Calculated properties

ωB97M-V//ωB97X-D3(BJ) predicts that the gas-phase dissociative ionization e⁻ + SiMe3(NC4H8) → SiMe2(NC4H8)⁺ + CH3 + 2 e⁻ (ligand: pyrrolidino) (remark: not checked against measurements) has a thermodynamic energy threshold E_thr at 0 K of 9.12 eV.
PBE0-D3(BJ)//ωB97X-D3(BJ) gives the gas-phase dissociative ionization e⁻ + CH3C≡CH → C2H + CH3⁺ + 2 e⁻ (parent molecule: propyne) a thermodynamic energy threshold E_thr at 0 K of 15.47 eV.
r²SCAN-D4//ωB97X-D3(BJ) gives the polar dissociation of an isolated BH(AsH3) molecule to BH⁻ and AsH3⁺ by electron impact (remark: not checked against measurements; a ground state's spin is unsure; a species has a lower, rearranged form; the neutral has a lower form) a thermodynamic energy threshold E_thr at 0 K of 10.24 eV.
ωB97M-V//ωB97X-D3(BJ) predicts that the polar dissociation of an isolated NbCl5(NH3) molecule to NbCl5⁻ and NH3⁺ by electron impact (remark: not checked against measurements) has a thermodynamic energy threshold E_thr at 0 K of 7.80 eV.
ωB97M-V//ωB97X-D3(BJ) gives the gas-phase dissociative ionization e⁻ + TiCp2 → TiCp⁺ + Cp + 2 e⁻ (remark: not checked against measurements) a thermodynamic energy threshold E_thr at 0 K of 10.28 eV.
r²SCAN-D4//ωB97X-D3(BJ) gives the gas-phase dissociative ionization e⁻ + Rh(MeCp)(C2H4) → Rh(MeCp)⁺ + C2H4 + 2 e⁻ (remark: not checked against measurements) a thermodynamic energy threshold E_thr at 0 K of 8.35 eV.
PBE0-D3(BJ)//ωB97X-D3(BJ) predicts that the gas-phase dissociative electron attachment e⁻ + Ti(NCO)(OMe)3 → Ti(NCO)(OMe)2 + OCH3⁻ (remark: not checked against measurements) has a thermodynamic energy threshold E_thr at 0 K of 2.49 eV.
ωB97M-V//ωB97X-D3(BJ) gives the gas-phase dissociative ionization e⁻ + GeH3(NCO) → GeH2(NCO) + H⁺ + 2 e⁻ (remark: not checked against measurements) a thermodynamic energy threshold E_thr at 0 K of 16.94 eV.
B2GP-PLYP-D3(BJ)//ωB97X-D3(BJ) gives the gas-phase EI fragmentation GaCl3(AsH3) + e⁻ → [GaCl2(AsH3)]⁺ + Cl + 2e⁻ (remark: not checked against measurements) a thermodynamic energy threshold E_thr at 0 K of 11.02 eV.
ωB97M-V//ωB97X-D3(BJ) gives the gas-phase EI fragmentation SiH2ClI + e⁻ → [SiHClI]⁺ + H + 2e⁻ (remark: not checked against measurements) a thermodynamic energy threshold E_thr at 0 K of 11.29 eV.
r²SCAN-D4//ωB97X-D3(BJ) predicts that the gas-phase dissociative ionization e⁻ + C2HF5 → CHF2CF2 + F⁺ + 2 e⁻ (parent molecule: pentafluoroethane) has a thermodynamic energy threshold E_thr at 0 K of 22.75 eV.
PBE0-D3(BJ)//ωB97X-D3(BJ) predicts that the gas-phase ion-pair formation e⁻ + SiMeF → SiF⁺ + CH3⁻ + e⁻ (remark: not checked against measurements) has a thermodynamic energy threshold E_thr at 0 K of 10.72 eV.
PBE0-D3(BJ)//ωB97X-D3(BJ) gives the dipolar dissociation (DD) channel e⁻ + GeCl3I → I⁻ + [GeCl3]⁺ + e⁻ (gas phase) (remark: not checked against measurements) a thermodynamic energy threshold E_thr at 0 K of 8.08 eV.
B2GP-PLYP-D3(BJ)//ωB97X-D3(BJ) predicts that the gas-phase dissociative ionization e⁻ + Ir(Me-amd)(CO) → Ir(Me-amd)⁺ + CO + 2 e⁻ (Me-amd: N,N'-dimethylacetamidinato) (remark: not checked against measurements) has a thermodynamic energy threshold E_thr at 0 K of 9.47 eV.
PBE0-D3(BJ)//ωB97X-D3(BJ) gives the dipolar dissociation (DD) channel e⁻ + WF5(SH) → F⁻ + [WF4(SH)]⁺ + e⁻ (gas phase) (remark: not checked against measurements) a thermodynamic energy threshold E_thr at 0 K of 9.67 eV.
ωB97M-V//ωB97X-D3(BJ) predicts that the dipolar dissociation (DD) channel e⁻ + SrCl2 → Cl⁻ + [SrCl]⁺ + e⁻ (gas phase) (remark: not checked against measurements) has a thermodynamic energy threshold E_thr at 0 K of 6.87 eV.
r²SCAN-D4//ωB97X-D3(BJ) predicts that the gas-phase EI fragmentation SnClBr3 + e⁻ → [SnClBr2]⁺ + Br + 2e⁻ (remark: not checked against measurements) has a thermodynamic energy threshold E_thr at 0 K of 11.39 eV.
PBE0-D3(BJ)//ωB97X-D3(BJ) predicts that the gas-phase dissociative electron attachment e⁻ + RuCpCl(CO) → RuCp(CO) + Cl⁻ (remark: not checked against measurements) has a thermodynamic energy threshold E_thr at 0 K of 0.51 eV.
r²SCAN-D4//ωB97X-D3(BJ) gives the Sn(OH)3⁻ + F dissociation channel of electron attachment to an isolated SnF(OH)3 molecule (remark: not checked against measurements) a thermodynamic energy threshold E_thr at 0 K of 1.86 eV.
ωB97M-V//ωB97X-D3(BJ) predicts that the gas-phase dissociative electron attachment e⁻ + ZrEt4 → ZrEt3 + C2H5⁻ (remark: not checked against measurements) has a thermodynamic energy threshold E_thr at 0 K of 3.24 eV.
PBE0-D3(BJ)//ωB97X-D3(BJ) predicts that the gas-phase dissociative ionization e⁻ + TiEtCl2 → TiEtCl⁺ + Cl + 2 e⁻ (remark: not checked against measurements) has a thermodynamic energy threshold E_thr at 0 K of 11.58 eV.
CCSD(T)//ωB97X-D3(BJ) predicts that the CoH⁻ + O dissociation channel of electron attachment to an isolated Co(O)H molecule (remark: not checked against measurements; some of this molecule's thresholds have a large triples correction; a ground state's spin is unsure) has a thermodynamic energy threshold E_thr at 0 K of 3.64 eV.
B2GP-PLYP-D3(BJ)//ωB97X-D3(BJ) predicts that the gas-phase ion-pair formation e⁻ + MnMe(CO) → MnMe⁻ + CO⁺ + e⁻ (remark: not checked against measurements; spin-contaminated; a structure keeps a stray imaginary mode) has a thermodynamic energy threshold E_thr at 0 K of 13.71 eV.
PBE0-D3(BJ)//ωB97X-D3(BJ) predicts that the gas-phase dissociative electron attachment e⁻ + GeMe3(OiPr) → GeMe2(OiPr) + CH3⁻ (remark: not checked against measurements) has a thermodynamic energy threshold E_thr at 0 K of 3.38 eV.